DFT results

[time-dependent r2SCAN] orthorhombic Rh4MnMg3 (Pmmm): main EELS peak energy (TDDFT) = 23.9 eV
[time-dependent r2SCAN] tetragonal Al8Fe4Sm (I4/mmm): main EELS peak energy (TDDFT) = 17.2 eV
[time-dependent r2SCAN] Ni2In-type GaNiMn: main EELS peak energy (TDDFT) = 19.5 eV
[time-dependent r2SCAN] orthorhombic MnBaSe2 (Pnma): main EELS peak energy (TDDFT) = 23.0 eV